Relaxed structures from a DFT study of these cases:
- interstitial Cl in Al3Y (P63/mmc)
- Cl on Al's site in Al3Y (P63/mmc)
- interstitial Cl next to a vacancy of Y in Al3Y (P63/mmc)

They can include metastable forms and reference structures, such as a clean host or a free molecule. Learned potentials proposed many of the starting structures, and made any amorphous part.

A periodic cell (Al216ClY71), relaxed in r2SCAN:
288
Lattice="0 0 18.274 18.8951 0 0 -9.4475 16.3636 0" pbc="T T T"
Al 1.387 0.815 1.147
Al 4.954 0.776 1.146
Al 7.685 0.781 1.146
Al 11.211 0.781 1.146
Al 13.941 0.776 1.146
Al 17.508 0.815 1.147
Al 3.137 3.845 1.147
Al 15.758 3.845 1.147
Al 9.448 3.872 1.146
Al -1.749 6.248 1.147
Al 1.749 6.248 1.147
Al 4.519 6.245 1.147
Al 14.376 6.245 1.147
Y 9.448 9.091 1.135
Al 0 9.356 1.146
Al -4.928 11.7 1.146
Al -1.369 11.719 1.146
Al 1.369 11.719 1.146
Al 4.928 11.7 1.146
Y 0 14.545 1.143
Al -3.132 14.773 1.146
Al 3.132 14.773 1.146
Al 9.448 14.782 1.147
Y 6.31 3.627 1.171
Y 12.585 3.627 1.171
Al 8.075 6.245 1.153
Al 10.82 6.245 1.153
Y -3.147 9.106 1.171
Y 3.147 9.106 1.171
Al 6.297 9.325 1.153
Al 12.598 9.325 1.153
Al 7.67 11.702 1.153
Al 11.226 11.702 1.153
Y -6.284 14.54 1.171
Y 6.284 14.54 1.171
Al 0 1.76 3.338
Al -1.625 4.574 3.338
Al 1.625 4.574 3.338
Al 6.314 1.57 3.433
Al 12.581 1.57 3.433
Y 3.181 1.8 3.433
Y 9.448 1.82 3.432
Y 15.714 1.8 3.433
Al 4.475 4.649 3.42
Al 14.42 4.649 3.42
Al 8.08 4.666 3.434
Al 10.815 4.666 3.434
Al -3.114 7.005 3.42
Al 3.114 7.005 3.42
Al 9.448 7.045 3.43
Y 0 7.31 3.433
Y 6.288 7.267 3.437
Y 12.607 7.267 3.437
Al -4.932 10.119 3.434
Al -1.367 10.137 3.433
Al 1.367 10.137 3.433
Al 4.932 10.119 3.434
Al 7.675 10.114 3.43
Al 11.22 10.114 3.43
Al -6.299 12.487 3.434
Al 0 12.511 3.436
Al 6.299 12.487 3.434
Y -3.151 12.726 3.432
Y 3.151 12.726 3.432
Y 9.448 12.739 3.437
Al -8.087 15.618 3.42
Al -4.501 15.565 3.433
Al -1.762 15.562 3.436
Al 1.762 15.562 3.436
Al 4.501 15.565 3.433
Al 8.087 15.618 3.42
Al 1.361 0.812 5.696
Al 4.937 0.786 5.716
Al 7.675 0.79 5.716
Al 11.221 0.79 5.716
Al 13.958 0.786 5.716
Al 17.534 0.812 5.696
Y 6.287 3.636 5.699
Y 12.609 3.636 5.699
Al 3.127 3.87 5.696
Al 9.448 3.869 5.715
Al 15.768 3.87 5.696
Al -1.766 6.227 5.696
Al 1.766 6.227 5.696
Al 4.502 6.235 5.707
Al 8.078 6.245 5.714
Al 10.817 6.245 5.714
Al 14.393 6.235 5.707
Y -3.143 9.081 5.699
Y 3.143 9.081 5.699
Y 9.448 9.091 5.719
Al 0 9.337 5.716
Al 6.298 9.328 5.714
Al 12.597 9.328 5.714
Al -4.925 11.702 5.715
Al -1.372 11.706 5.716
Al 1.372 11.706 5.716
Al 4.925 11.702 5.715
Al 7.668 11.7 5.714
Al 11.228 11.7 5.714
Y 0 14.545 5.732
Y -6.304 14.556 5.699
Y 6.304 14.556 5.699
Al -3.145 14.777 5.716
Al 3.145 14.777 5.716
Al 9.448 14.802 5.707
Y 0 3.636 5.772
Al 0 1.566 7.999
Al 6.295 1.588 7.994
Al 12.6 1.588 7.994
Y 3.144 1.821 7.986
Y 9.448 1.818 7.999
Y 15.752 1.821 7.986
Al -1.793 4.671 7.999
Al 1.793 4.671 7.999
Al 4.521 4.66 7.989
Al 8.072 4.661 7.992
Al 10.823 4.661 7.992
Al 14.374 4.66 7.989
Al -3.147 7.04 7.989
Al 3.147 7.04 7.989
Al 9.448 7.035 7.995
Y 0 7.266 7.986
Y 6.296 7.272 7.989
Y 12.599 7.272 7.989
Al -4.924 10.115 7.992
Al -1.374 10.112 7.994
Al 1.374 10.112 7.994
Al 4.924 10.115 7.992
Al 7.667 10.119 7.995
Al 11.228 10.119 7.995
Al -6.299 12.497 7.992
Al 0 12.486 7.997
Al 6.299 12.497 7.992
Y -3.149 12.727 7.999
Y 3.149 12.727 7.999
Y 9.448 12.729 7.989
Al -8.074 15.572 7.989
Al -4.526 15.572 7.994
Al -1.784 15.575 7.997
Al 1.784 15.575 7.997
Al 4.526 15.572 7.994
Al 8.074 15.572 7.989
Al 1.372 0.793 10.28
Al 4.922 0.795 10.275
Al 7.667 0.792 10.276
Al 11.228 0.792 10.276
Al 13.973 0.795 10.275
Al 17.523 0.793 10.28
Y 0 3.636 10.254
Y 6.298 3.637 10.28
Y 12.597 3.637 10.28
Al 3.148 3.869 10.28
Al 9.448 3.876 10.275
Al 15.747 3.869 10.28
Al -1.776 6.246 10.28
Al 1.776 6.246 10.28
Al 4.517 6.244 10.275
Al 8.075 6.249 10.278
Al 10.82 6.249 10.278
Al 14.378 6.244 10.275
Y -3.15 9.09 10.28
Y 3.15 9.09 10.28
Y 9.448 9.091 10.273
Al 0 9.32 10.275
Al 6.3 9.323 10.278
Al 12.595 9.323 10.278
Al -4.931 11.698 10.275
Al -1.37 11.699 10.276
Al 1.37 11.699 10.276
Al 4.931 11.698 10.275
Al 7.673 11.7 10.278
Al 11.223 11.7 10.278
Y -6.299 14.545 10.28
Y 0 14.545 10.268
Y 6.299 14.545 10.28
Al -3.151 14.782 10.276
Al 3.151 14.782 10.276
Al 9.448 14.785 10.275
Al 0 1.597 12.565
Al 6.304 1.577 12.557
Al 12.591 1.577 12.557
Y 3.153 1.816 12.568
Y 9.448 1.821 12.556
Y 15.742 1.816 12.568
Al -1.766 4.656 12.565
Al 1.766 4.656 12.565
Al 4.512 4.664 12.561
Al 8.077 4.667 12.561
Al 10.818 4.667 12.561
Al 14.383 4.664 12.561
Al -3.146 7.03 12.561
Al 3.146 7.03 12.561
Al 9.448 7.045 12.564
Y 0 7.277 12.568
Y 6.293 7.27 12.569
Y 12.602 7.27 12.569
Al -4.932 10.116 12.561
Al -1.369 10.126 12.557
Al 1.369 10.126 12.557
Al 4.932 10.116 12.561
Al 7.676 10.114 12.564
Al 11.22 10.114 12.564
Al -6.302 12.489 12.561
Al 0 12.5 12.557
Al 6.302 12.489 12.561
Y -3.151 12.726 12.556
Y 3.151 12.726 12.556
Y 9.448 12.733 12.569
Al -8.081 15.579 12.561
Al -4.512 15.57 12.557
Al -1.772 15.568 12.557
Al 1.772 15.568 12.557
Al 4.512 15.57 12.557
Al 8.081 15.579 12.561
Al 4.95 0.779 14.842
Al 7.68 0.786 14.843
Al 11.215 0.786 14.843
Al 13.945 0.779 14.842
Y 6.301 3.628 14.833
Y 12.594 3.628 14.833
Al 9.448 3.869 14.848
Al 8.082 6.243 14.845
Al 10.813 6.243 14.845
Y -3.143 9.098 14.833
Y 3.143 9.098 14.833
Al 6.298 9.332 14.845
Al 12.597 9.332 14.845
Al 0 9.352 14.842
Al -4.925 11.702 14.848
Al -1.372 11.713 14.843
Al 1.372 11.713 14.843
Al 4.925 11.702 14.848
Al 7.664 11.698 14.845
Al 11.231 11.698 14.845
Y -6.289 14.547 14.833
Y 0 14.545 14.839
Y 6.289 14.547 14.833
Al -3.139 14.774 14.843
Al 3.139 14.774 14.843
Al 1.379 0.794 14.853
Al 17.516 0.794 14.853
Y 0 3.636 14.874
Al 3.151 3.863 14.853
Al 15.744 3.863 14.853
Al 4.505 6.237 14.869
Al 14.39 6.237 14.869
Al -1.772 6.252 14.853
Al 1.772 6.252 14.853
Y 9.448 9.091 14.857
Al 9.448 14.798 14.869
Al 0 1.33 17.13
Al 6.315 1.58 17.134
Al 12.58 1.58 17.134
Y 3.222 1.776 17.114
Y 9.448 1.818 17.132
Y 15.673 1.776 17.114
Al 4.634 4.652 17.148
Al 8.066 4.655 17.135
Al 10.829 4.655 17.135
Al 14.261 4.652 17.148
Al -1.997 4.789 17.13
Al 1.997 4.789 17.13
Al 9.448 7.025 17.135
Al -3.197 7.142 17.148
Al 3.197 7.142 17.148
Y 6.322 7.287 17.137
Y 12.573 7.287 17.137
Y 0 7.357 17.114
Al -4.915 10.113 17.135
Al -1.377 10.133 17.134
Al 1.377 10.133 17.134
Al 4.915 10.113 17.135
Al 7.658 10.124 17.135
Al 11.237 10.124 17.135
Al -6.296 12.505 17.135
Al 0 12.508 17.13
Al 6.296 12.505 17.135
Y -3.149 12.727 17.132
Y 3.149 12.727 17.132
Y 9.448 12.699 17.137
Al -8.01 15.479 17.148
Al 8.01 15.479 17.148
Al -4.509 15.559 17.134
Al -1.764 15.564 17.13
Al 1.764 15.564 17.13
Al 4.509 15.559 17.134
Cl 0 3.636 17.792
